Q: What does HSE12 give for FrBe2BO3F2 [#155]?
A: The theoretical largest eigenvalue gap in the neighborhood of the Fermi level is 7.680 eV and the theoretical E_LUMO − E_HOMO is 7.680 eV.

Q: What does LDA give for a substitutional Zn impurity at the Al site (Zn_{Al}) in Ga3AlP2As2 [#115] (1 in 4)?
A: The theoretical largest eigenvalue gap in the neighborhood of the Fermi level is 0.983 eV and the theoretical E_LUMO − E_HOMO is 0.000 eV.

Task: estimate the r2SCAN result for Al substituting for Zn (site 3 of 3) in CdHg4Zn3S8 [P3m1] (1 in 9).
Answer: theoretical largest eigenvalue gap in the neighborhood of the Fermi level 0.310 eV and theoretical E_LUMO − E_HOMO 0.000 eV

Task: estimate the N12 result for W3MoSeTe7 [P3m1].
Answer: theoretical largest eigenvalue gap in the neighborhood of the Fermi level 0.573 eV and theoretical E_LUMO − E_HOMO 0.573 eV

Task: estimate the HSE12 result for Sn6SiO8 [I-4m2].
Answer: theoretical largest eigenvalue gap in the neighborhood of the Fermi level 2.485 eV and theoretical E_LUMO − E_HOMO 2.485 eV

Task: estimate the HSE06 result for H substituting for O in Si2N2O [Cmc21] (1 in 12).
Answer: theoretical largest eigenvalue gap in the neighborhood of the Fermi level 3.400 eV, theoretical E_LUMO − E_HOMO 1.971 eV, total magnetic moment per cell 1 μB and maximum atom-resolved spin moment 0.113 μB

Q: What does HSE06 give for breyite (CaSiO3) [#2]?
A: The theoretical largest eigenvalue gap in the neighborhood of the Fermi level is 6.558 eV and the theoretical E_LUMO − E_HOMO is 6.558 eV.

Task: estimate the MN15-L result for a substitutional Cs impurity at the K site (Cs_{K}) in KBS2 [#167] (1 in 6).
Answer: theoretical largest eigenvalue gap in the neighborhood of the Fermi level 3.237 eV and theoretical E_LUMO − E_HOMO 3.237 eV